Simulation summary

## ordered Zr₀.₅Ti₀.₅O₂ (I4̄m2, no. 119), uniaxially strained by +1.2% along [110]
PBEsol results
energy relative to the unstrained cell: 0.747 meV/atom
uniaxial stress, positive in tension: 1.632 GPa

## MoRe₂O₉ (P4/mmm, no. 123)
PBEsol results
remark: doubtful: it includes the strain energy of another functional's geometry
formation energy: -1.80 eV/atom